DFT results

Al$_{3}$InZn$_{2}$O$_{8}$ in Cm, #8, neutral Zn self-interstitial, relative to the pure elements, supercell of 28 atoms / LDA (remark: doubtful: it includes the strain energy of another functional's geometry) / formation energy E$_{f}$ 3.67 eV
ordered In$_{0.25}$Ga$_{0.75}$S in P3m1, #156, neutral missing In atom, relative to the pure elements, supercell of 32 atoms / LDA (remark: doubtful: it includes the strain energy of another functional's geometry) / formation energy E$_{f}$ 3.45 eV
TaZrCu in I4mm, neutral Zr-on-Cu antisite, 27-atom cell, from the pure elements / PET-OMat-S (machine-learned potential) / formation energy E$_{f}$ 1.13 eV
B3Al3P5As in Pmm2, neutral P-on-Al antisite (next to 4 P), 24-atom cell, from the pure elements / optB88-vdW (remark: doubtful: it includes the strain energy of another functional's geometry) / formation energy E$_{f}$ 2.93 eV
ordered Hg$_{0.5}$Mg$_{0.5}$S in P3m1, #156, neutral Hg-on-Mg antisite defect, relative to the pure elements, supercell of 36 atoms / GGA-PBE / formation energy E$_{f}$ 2.61 eV
BN, neutral missing B atom in a sheet, in the nitrogen-rich limit, using a cell of 32 atoms / GGA-PBE / formation energy E$_{f}$ 7.44 eV
Ti2CuAl in Pmmm, neutral Cu-on-Al antisite, 32-atom cell, from the pure elements / GGA-PBEsol / formation energy E$_{f}$ 0.82 eV
HfMoC in P3m1, neutral Mo vacancy, 27-atom cell, from the pure elements / WC (remark: doubtful: it includes the strain energy of another functional's geometry) / formation energy E$_{f}$ 4.17 eV
Ge2SSe, neutral Ge vacancy (next to 2 S and 1 Se) in a sheet, 36-atom cell, from the pure elements / LDA (remark: doubtful: it includes the strain energy of another functional's geometry) / formation energy E$_{f}$ 0.93 eV
Sc2GaAlO6 in R3, neutral Al-on-Ga antisite, 40-atom cell, from the pure elements / LAK (remark: doubtful: it includes the strain energy of another functional's geometry) / formation energy E$_{f}$ -2.80 eV
In$_{4}$AsPO$_{10}$ in P1, #1, neutral missing In atom (site 4 of 4), relative to the pure elements, supercell of 32 atoms / MACE-MPA-0 (machine-learned potential) / formation energy E$_{f}$ 4.12 eV
phenacite-type Ge$_{3}$N$_{4}$, neutral missing N atom (site 2 of 2), in the nitrogen-rich limit, using a cell of 28 atoms / PBE+D3 (remark: doubtful: it includes the strain energy of another functional's geometry) / formation energy E$_{f}$ 2.52 eV